{"formula": "elementary step MoOBr2* + * → MoBr2* + O* on Mo(110)", "xc": "optB88-vdW//rev-vdW-DF2", "remark": "the same calculation in rev-vdW-DF2 missed its lab check; the saddle has no imaginary mode on a rigid slab; the barrier may be too low, as DFT didn't follow the whole path; the top lies below the separated reactants or products", "activation energy from the adsorbed reactant [eV]": -0.01}
{"formula": "decomposition of surface-bound O3 to surface-bound O2 and O on Rh(111) already carrying 9.9 O adatoms per nm²", "case": "A = 1.01 nm²", "xc": "optB88-vdW//rev-vdW-DF2", "remark": "the same calculation in rev-vdW-DF2 missed its lab check on clean surfaces' barriers; the layer rearranges into a higher form than its reference, and a lower one may exist; it may split as it lands; the saddle has no imaginary mode on a rigid slab; the search may have missed a lower arrangement of the layer", "activation energy from the adsorbed reactant [eV]": 0.16}
{"formula": "dissociation of adsorbed Al(CH3)2Cl into Al(CH3)2* and Cl* on Al-terminated Al3Ti(110)", "xc": "optB88-vdW//rev-vdW-DF2", "remark": "the same calculation in rev-vdW-DF2 missed its lab check; an adsorbate has partly split; only an estimate, as no saddle converged; the top lies below the separated reactants or products", "activation energy from the adsorbed reactant [eV]": -0.03}
{"formula": "decomposition step of surface-bound cyclic CH2CH2CH2CH2CHCH to cyclic CH2CH2CH2CHCHCH plus adsorbed H on Ru(10-11)", "xc": "RPBE//rev-vdW-DF2", "activation energy from the adsorbed reactant [eV]": 0.42, "saddle-point energy with respect to the gaseous reactant [eV]": 0.11}
{"formula": "dissociation of adsorbed SiF3CH3 into SiF2CH3* and F* on Si-terminated Mo3Si(110)", "xc": "optB88-vdW//rev-vdW-DF2", "remark": "the same calculation in rev-vdW-DF2 missed its lab check", "activation energy from the adsorbed reactant [eV]": 0.93, "saddle-point energy with respect to the gaseous reactant [eV]": 0.52}
{"formula": "elementary step Al(CH2CHCH2)* + * → Al* + CH2CHCH2* on NiAl(110) (Al/Ni termination)", "xc": "optB88-vdW//rev-vdW-DF2", "remark": "the same calculation in rev-vdW-DF2 missed its lab check; the saddle has no imaginary mode on a rigid slab", "activation energy from the adsorbed reactant [eV]": 1.22}
{"formula": "Br atom transfer from adsorbed TiBr3 to the Si-terminated C54-TiSi2(111) surface, leaving TiBr2*", "xc": "optB88-vdW//rev-vdW-DF2", "remark": "the same calculation in rev-vdW-DF2 missed its lab check", "activation energy from the adsorbed reactant [eV]": 0.08}
{"formula": "the reaction CH3F* → CH3* + F* on Si-terminated hexagonal MoSi2(10-11)", "xc": "r2SCAN+rVV10//rev-vdW-DF2", "remark": "the same calculation in rev-vdW-DF2 missed its lab check", "activation energy from the adsorbed reactant [eV]": 0.71, "saddle-point energy with respect to the gaseous reactant [eV]": 0.45}
{"formula": "reaction Ti(NH3)CpCl2* → Ti(HCl)(NH2)CpCl* on N/Ti-terminated TiN(100)", "xc": "RPBE//rev-vdW-DF2", "remark": "only an estimate, as no saddle converged", "activation energy from the adsorbed reactant [eV]": 2.52}
{"formula": "elementary step WO2I2* + * → WO2I* + I* on W(110)", "xc": "RPBE//rev-vdW-DF2", "activation energy from the adsorbed reactant [eV]": 0.21, "saddle-point energy with respect to the gaseous reactant [eV]": -3.28}
{"formula": "dissociation of adsorbed SiFN(CH3)2 into SiN(CH3)2* and F* on Si-terminated NiSi2(111)", "xc": "RPBE//rev-vdW-DF2", "activation energy from the adsorbed reactant [eV]": 0.63}
{"formula": "surface reaction H2O_ads → OH_ads + H_ads on Ir(111) with 9.7 × 10¹⁴ cm⁻² of preadsorbed O", "case": "A = 1.03 nm²", "xc": "RPBE//rev-vdW-DF2", "remark": "the layer rearranges into a higher form than its reference, and a lower one may exist; the search may have missed a lower arrangement of the layer; the reactant is unbound in this method, so this means little", "activation energy from the adsorbed reactant [eV]": 1.35}
{"formula": "decomposition of adsorbed Al(N(CH3)2)Br2 to adsorbed AlBr2 and N(CH3)2 on aluminum-terminated Al3Ta(110)", "xc": "rev-vdW-DF2", "remark": "this method missed its lab check", "activation energy from the adsorbed reactant [eV]": 1.08, "saddle-point energy with respect to the gaseous reactant [eV]": -1.74}
{"formula": "H transfer to the surface (H2O* → OH* + H*) on the Si-terminated CoSi2(111) slab with a preadsorbed O layer of 10.8 atoms nm⁻²", "case": "A = 1.12 nm²", "xc": "RPBE//rev-vdW-DF2", "remark": "the surface itself rearranges; the layer rearranges into a lower form than its reference; the layer has a lower arrangement that the search missed; the barrier may be too high, as the path starts above the reactants' lowest state; counts from the reactant's rearranged layer; the top may be too high, as its layer is in a higher form than the reactant's; may include a further rebuilding of the surface", "activation energy from the adsorbed reactant [eV]": 1.79}
{"formula": "reaction C2H5* → CH3CH* + H* on Si-terminated ZrSi2(021) (axes c < a < b)", "xc": "rev-vdW-DF2", "remark": "this method missed its lab check", "activation energy from the adsorbed reactant [eV]": 1.04}
{"formula": "elementary step Cu(CH3CH(CH2)NC(CH3)NCH(CH3)CH3)* ⟶ Cu* + CH3CH(CH2)NC(CH3)NCH(CH3)CH3* on Al-terminated θ-phase CuAl2(001)", "xc": "RPBE//rev-vdW-DF2", "remark": "the saddle has no imaginary mode on a rigid slab; the surface itself rearranges", "activation energy from the adsorbed reactant [eV]": 0.75}